crystal & symmetry & case & method & remark & calculated widest gap near the Fermi level [eV] \\
\hline
dilithium manganese silicate & Pmn2_1, no. 31 & bismuth dopant on a manganese site (BiMn), 1 of 4 replaced & RS-DDH & doubtful & 2.936 \\